Crystal & Space group & System & Method & Remark & Result \\
\hline
tetragonal P42/nmc HfO$_{2}$ with Mg substituting 3.12% of the cation sites and charge-compensating vacancies on 1.56% of the O sites & - & in-plane lattice fixed to the polar phase's (111) plane at -1% biaxial strain, most stable orientation of this phase, one Hf$_{31}$MgO$_{63}$ special quasirandom structure & DFT (LDA) & not checked against measurements; the tetragonal cell is distorted, and is tetragonal only on average & calculated VBM–CBM gap (counting any defect levels) 4.28 eV \\
bare (111)-oriented rhodium surface & - & surface Rh atom (bonded to 9 Rh, and to Br of the adsorbate; level with the adsorbate-free surface's top heavy atom; one of 6 alike) beside reacted Br2 (split into 2 × Br (on Rh)), θ = 1.01 nm⁻² & r2SCAN on r2SCAN+rVV10 geometries & other products may be lower & atoms-in-molecules (AIM) charge on Rh in the ground state 0.03 e; net Bader charge of the core-ionized rhodium atom, core-hole charge included -0.09 e; spread of initial-state Rh 3d5/2 binding-energy shifts over like sites (maximum minus minimum) 0.12 eV \\
bare (100)-oriented copper surface & - & ordered monolayer of the alkyne C14H26 (R-C≡CH → RCC* + ½ H2, R = dodecyl), Γ = 5.26 molecules nm⁻², 2/cell & rev-vdW-DF2 & this kind of calculation missed its lab check & z$_{max}$(molecules) − z$_{max}$(uncoated surface), excluding H atoms 16.2 Å \\
a 6-atom Au cluster on bare TaC(100) & - & lowest form found, unreacted with the surface & RPBE & the same calculation in r2SCAN+rVV10 missed its lab check; a larger cell may hold a lower, longer shape & −E$_{form}$ per atom of the adsorbed cluster, relative to isolated adatoms (positive = stable) 0.13 eV; E_(N−1) + E$_{1}$ − E$_{N}$ (adsorbed clusters and isolated adatom) -0.15 eV; E$_{form}$ per atom (vs. bulk metal) 0.26 eV; E$_{b}$/n relative to isolated gas-phase atoms (positive = bound) 2.20 eV; fragmentation energy, N → 4 + 2 atoms, both fragments adsorbed 0.06 eV; fragmentation energy, N → 3 + 3 atoms, both fragments adsorbed 0.55 eV \\
bare (110)-oriented tungsten surface & - & Si atom (bonded to N and 3 C) of intact adsorbed SiMe3(NMe2), θ = 0.88 nm⁻² & RPBE ΔSCF on r2SCAN+rVV10 geometries & its lab check passed, but had no case like this & Si 2p3/2 BE (vs. E$_{F}$, one-point calibration to experiment) 101.28 eV \\
Si$_{3}$Ge (space group P-4m2) in which Sb replaces 6.25% of the Ge atoms (7.5×10²⁰ cm⁻³) & - & ordered alloy, periodic dopants in charge state q = 0, undoped lattice parameters from r2SCAN, w/o SOC & HSE06 on r2SCAN geometries & not checked against measurements & E$_{F}$ − E$_{C}$ (rigid-band approximation, undoped host at the same electron concentration) 0.404 eV; electronic density of states at E$_{F}$ from the undoped band structure, rigidly filled with the same number of conduction electrons 4.1e+21 per eV per cm³ \\
C$_{2}$H$_{6}$ on clean GaN(10$\bar{1}$0) & - & molecularly adsorbed at 1.01 per nm² & r2SCAN+rVV10 & not checked against measurements & electronic adsorption energy ΔE$_{ads}$, exothermic negative -0.42 eV \\
MoO(NH2)Cl3 adsorbed on Mo/N-terminated β-Mo2N(001) & - & - & rev-vdW-DF2 & this method missed its lab check & reaction energy of formation from solid molybdenum and the gases HCl, NH$_{3}$, H$_{2}$O and H$_{2}$ -6.94 eV \\
monoclinic BiPd & P2$_{1}$/c, No. 14 & geometry optimized at the r²SCAN level, axis convention a < c < b & LAK & - & ⟨v$_{F}$⟩ 7.23 ×10⁵ m/s \\
gaseous Ru(O2CH)2 & - & name: bis(formato)ruthenium & ωB97M-V//ωB97X-D3(BJ) & a ground state's spin is unsure & ΔE for anion relaxation from the neutral equilibrium structure -0.11 eV \\
H$_{2}$PO$_{4}$⁻-induced splitting of the Si–N bond of the water-solvated silicon nitride cluster Si(NHSiH$_{3}$)$_{2}$(OH)-NHSiH$_{3}$ & - & microsolvated by 3 extra waters, 1 mol/L etchant, associative route, not the most favorable path found & ωB97M-V/SMD//B3LYP-D4 & this method missed its lab check; ωB97M-V's Si-N barriers are far below those from measured etch rates & effective activation Gibbs energy at 25 °C (maximum rise above the lowest preceding minimum, reactants included) 58.8 kJ/mol \\
aqueous equilibrium [Cu(H2O)4]⁺ + C10H12N2O8⁴⁻ ⇌ [Cu(C10H12N2O8)(H2O)]³⁻ + 3 H2O & - & ligand, in any protonation state: ethylenediaminetetraacetate & r2SCAN-D4/SMD//B3LYP-D4 with 12 explicit outer waters & the same calculation in ωB97M-V/SMD missed its lab check; the method's mean absolute error on like measurements is 1.9 log units & common logarithm of the equilibrium binding constant at 25 °C 20.4 \\
hydroxylated α-cristobalite SiO$_{2}$(101) with 4.9 OH/nm² as single silanols & - & ordered monolayer of the silanetriol C11H26O3Si (O-H* + R-Si(OH)3 → O-Si(OH)2R* + H2O, R = undecyl), Γ = 2.45 molecules nm⁻², 1/cell & optB88-vdW on rev-vdW-DF2 geometries & this kind of calculation missed its lab check; such changes were mostly too negative; the silanes aren't cross-linked & ΔΦ (vacuum level shift, no band bending) -0.02 eV \\
the gas-phase ion-pair formation e⁻ + ZnCl2(C2H4) → ZnCl2⁻ + C2H4⁺ + e⁻ & - & - & PBE0-D3(BJ)//ωB97X-D3(BJ) & not checked against measurements & thermochemical threshold E$_{th}$(0 K) 9.42 eV \\
amorphous InGaZnO$_{4}$ with a low mass density of 4.75 g cm⁻³ & - & In atom (with a share of the trapped electrons; neighbours O at 2.02, 2.03 and 2.12 Å; nearest metal Ga at 2.80 Å; 1.83 Å from the defect) at an O vacancy (charge 0; the missing O was bonded to 2 In and 1 Ga; nearest metals In at 1.7 Å, Ga at 1.7 Å, In at 1.8 Å, Zn at 3.4 Å and In at 3.8 Å) & DFT (r2SCAN) & a learned potential made the glass & Δn$_{s}$ in the atomic sphere relative to the same atom without the defect 0.05 \\
OH-covered Cu$_{2}$O(100) (5.6 bridging OH per nm²), a model for native Cu oxide & - & reaction AcOH → OAc* + H* (by O-H scission; AcOH = acetic acid), supercell area of 1.43 nm² & r2SCAN+rVV10 & - & d$_{TS}$(H–O) of the bond formed in the reaction 1.40 Å; d$_{TS}$(O–Cu) of the bond formed in the reaction 2.06 Å; O–H separation at the saddle point for the bond that breaks 1.07 Å; lower bound on ν$_{imag}$ of the transition state 73 cm^-1 \\
the aqueous cleavage of the Ti-N bond of Ti(NH2)3-NHTi(NH2)3 (a cluster model of a nitrogen-rich nitride of Ti) by HCl & - & 3 further explicit waters, etchant at 1 mol/L, its parts already together, direct path with no adduct & ωB97M-V/C-PCM//B3LYP-D4 & this method missed its lab check; includes the metal's uptake of water; the metal may hold too few waters; forms with a further bridge, which can be much lower, were left out & G(reactant complex) − G(separated reactants) at 25 °C -289.0 kJ/mol; G(TS) − G(separated reactants) at 25 °C for forming Ti-Cl and breaking Ti-N -227.5 kJ/mol; ΔG(separated reactants → product complex) at 25 °C -278.0 kJ/mol \\
B at the (11-23)[1-100] symmetric tilt grain boundary in hcp Ru & - & one solute atom per 0.83 nm² & DFT (r2SCAN) & only its sign was checked against measurements; the host has moments that may be an artifact & Rice-Wang strengthening energy per solute atom (positive = strengthening, negative = embrittling), solute in its most stable site on either fracture surface 0.06 eV; change in work of separation per unit area (solute at its most stable site on either fracture surface) 0.01 J/m2 \\
gas-phase abstraction from TiCl$_{3}$ by atomic hydrogen to form TiCl$_{2}$ and HCl & - & - & CCSD(T)//ωB97X-D3(BJ) & the same calculation in ωB97M-V missed its lab check on transition metals' reaction enthalpies & enthalpy of reaction at 298 K 7.0 kJ/mol \\
In-Ga-O in the amorphous phase (In:Ga at. ratio 1:2) & - & O atom (bonded to 1 In and 2 Ga at 1.86 to 2.14 Å), quenched structure 2, no defects & HSE06 on r2SCAN geometries & such values missed their lab check; a learned potential made the glass & ¹⁷O QCC (C_Q) 3.35 MHz \\
cubic carbon & Fd$\bar{3}$m, No. 227 & Ru$_{C}$, net spin moment: 0 μB for charge 0, 1 μB for charge -1 & DD-r2SCAN & such values missed their lab check & emission FWHM at 0 K for hole capture in charge state -1 0.27 eV \\
hcp Ru(0001) / about 10 Å of melt-quenched TaN / fcc Cu(111) junction & - & the lowest in energy of 3 small samples, listed from the bottom up, matched at 12:13 surface cells, strained by up to 1.4%, each crystal's close-packed rows turned from the last one's by 16° & RPBE & the same calculation in r2SCAN missed its lab check; a learned potential made the glass & lowest unrelaxed work of separation among the cuts 2.07 J/m2; relaxed work of separation at the weakest rigid cut 1.61 J/m2; W$_{sep}$ (rigid), lower Ru to TaN 4.97 J/m2; rigid-cut work of separation, TaN/upper Cu 2.07 J/m2 \\
tetragonal CoGe$_{3}$La & I4mm, No. 107 & r2SCAN-optimized geometry & LAK + Boltzmann transport with a constant relaxation time & the same calculation in r2SCAN missed its lab check on Hall coefficients for a constant mean free path & ordinary Hall coefficient for B ∥ a and ω$_{cτ}$ ≪ 1 at 295 K (R$_{H}$ < 0 for electrons) 1.67 ×10⁻¹⁰ m³/C; low-field ordinary Hall coefficient R$_{H}$ at 295 K for B ∥ c 1.65 ×10⁻¹⁰ m³/C; direction-averaged ordinary low-field Hall coefficient R$_{H}$ at 295 K (negative for electrons) 1.67 ×10⁻¹⁰ m³/C \\
cubic Li$_{2}$MgPb & Fm$\bar{3}$m, No. 225 & - & r2SCAN + Boltzmann transport with electron-phonon scattering & this method missed its lab check on Hall coefficients for a constant mean free path; the functionals disagree on the Hall coefficient's sign & ordinary Hall coefficient for ω$_{cτ}$ ≪ 1 at 295 K (R$_{H}$ < 0 for electrons) 0.956 ×10⁻¹⁰ m³/C; phonon-limited μ$_{H}$(295 K) 5.1 cm²/(V s) \\
monoclinic (P21/c) ZrO2 with Nd on 18.8% of the cation sites and compensating vacancies on 4.69% of the O sites & - & stress-free, one quasi-random Zr26Nd6O61 cell & DFT (PBEsol) & not checked against measurements & pseudocubic lattice parameter, shortest axis 5.218 Å; intermediate pseudocubic lattice parameter 5.262 Å; longest cell edge in the pseudocubic setting 5.340 Å \\
2H-tungsten(IV) selenide & P6$_{3}$/mmc, No. 194 & N$_{i}$, each chemical potential set to the energy per atom of the pure element & hybrid DFT (HSE06) & a lower state may be missing; not checked against measurements & ΔH$_{f}$ (E$_{F}$ = E$_{VBM}$ + E$_{g}$/2) 2.86 eV; favored charge state for the Fermi level at the gap center -1 e; E$_{f}$(q = 0, E$_{F}$ = E$_{VBM}$) 2.91 eV; E$_{f}$(q = -1, E$_{F}$ = E$_{VBM}$) 3.62 eV \\
a-In–Ga–Zn–O with cation ratio In:Ga:Zn = 5:1:3 & - & O atom (bonded to 1 In, 1 Ga and 1 Zn; 2.48 Å from the defect) at interstitial H (charge -1; as H on metal; nearest metals In at 1.9 Å, In at 2.1 Å, Ga at 2.2 Å, Zn at 3.0 Å and Zn at 3.1 Å) & LAK on r2SCAN geometries & such values missed their lab check; a learned potential made the glass; usually not the lowest form at this charge & ¹⁷O QCC (C_Q) 3.91 MHz \\
bare Si(100) p(2×2) surface with tilted dimers & - & C atom (in C4F6, which has no bond to the surface; bonded to 2 F and 2 C; one of 2 alike) of reacted octafluorocyclobutane (split into C4F6 (with no bond to the surface) and 2 × F (on Si)), θ = 0.85 nm⁻² & r2SCAN ΔSCF on r2SCAN+rVV10 geometries & not checked against measurements; other products may be lower & core-level C 1s binding-energy shift (relative to C bonded to 2 F and 2 C in gaseous C4F8) -1.20 eV; initial-state part of the C 1s shift (relative to C bonded to 2 F and 2 C in gaseous C4F8) -0.04 eV; final-state (screening) part of the C 1s shift (relative to C bonded to 2 F and 2 C in gaseous C4F8) -1.16 eV \\
Ga_Al defect 4.7 Å below the Al(111) surface & - & - & rev-vdW-DF2 & this method missed its lab check on pure metals & substitutional impurity formation energy (μ_Ga set by gaseous GaH$_{3}$ minus 3/2 H$_{2}$, μ_Al by bulk solid Al) -1.39 eV \\
dissociative electron attachment to gas-phase MoF(OH) producing MoF⁻ and OH & - & - & PBE0-D3(BJ)//ωB97X-D3(BJ) & not checked against measurements; a ground state's spin is unsure & thermochemical threshold E$_{th}$(0 K) 3.42 eV \\
amorphous TiO$_{2}$ with 4.1 OH per 100 Å² of surface & - & MoO2Cl2 adsorbed on a full inhibitor layer of 3-hexyne (bound by hexyne + H* → C6H11*; 2.7 per nm²), less one molecule per cell,, supercell area of 1.46 nm² & HSE06-D3(BJ)//r2SCAN+rVV10 & not checked against measurements; includes a rearrangement of the surface; one patch of a glass that a learned potential made & molecular E$_{ads}$, negative for exothermic adsorption -1.03 eV \\
gaseous Hf(EtCp) & - & name: (ethylcyclopentadienyl)hafnium & ωB97M-V//ωB97X-D3(BJ) & not checked against measurements; spin-contaminated & vertical ionization energy 5.88 eV \\